Crystal & Space group & System & Method & Remark & Result & experiment \\
\hline
Mg$_3$Cd$_2$ZnTe$_6$ & P$\bar{4}$m2 & - & PET-OMAD-S (machine-learned potential) & - & V/N 32.7 Å3/atom & - \\
SrAu$_2$Ga$_2$ & P4/nmm & under 1 GPa pressure & r2SCAN & - & change in cell volume -1.223 % & - \\
RuCo$_2$NiSi$_2$ & P3m1 & - & LDA & - & polycrystalline transverse sound velocity 2.645 km/s; Debye temperature from elastic constants 403.6 K & - \\
VO$_2$ & C2/m & using the MnO$_2$ cell parameters & HISS & doubtful & calculated E$_g$ 1.70 eV & unstrained VO2 (P21/c): band gap 0.6 eV \\
B20 PtAl & P2$_1$3 & +1.5% uniaxial strain parallel to [110] & PBEsol & - & V/N 14.5 Å3/atom & - \\
LiCdPS$_4$ & I$\bar{4}$ & - & DD-RSH-CAM & - & calculated smallest direct gap 5.176 eV & - \\
Ta$_3$Ti$_4$ & I4/mmm & - & r2SCAN & doubtful: it relaxed to a cell whose proportions differ from the given one's by over 8% & average DOS within approximately ±0.2 eV of the Fermi level 1.854 states/eV per atom; polycrystalline shear modulus in the Voigt-Reuss-Hill approximation 24.97 GPa; Hill-averaged Young's modulus 70.73 GPa; elastic stiffness constant C$_{11}$ 149.5 GPa; elastic stiffness constant C$_{12}$ 132.0 GPa; elastic stiffness constant C$_{13}$ 134.5 GPa & - \\
CrTaF6 & P4/mmm & P4/mmm order with 67% unlike pairs & PBEsol & doubtful & net magnetization 0.39 μB/atom & - \\